Calculated properties

formula & case & theory & remark & segregation energy from the film's middle (negative if favorable) [eV per Sr] \\
\hline
isolated slab with 6 metal-atom layers built from bulk P21/c Hf0.5Zr0.5O2 in the (111) orientation & Hf/Zr alternating planes, non-passivated, 1 Sr_Hf and 1 V_O in each 49 Å² cell, dopants placed in the second cation layer & r²SCAN on r²SCAN+rVV10 geometries & the same calculation in r2SCAN+rVV10 missed its lab check & -1.290 \\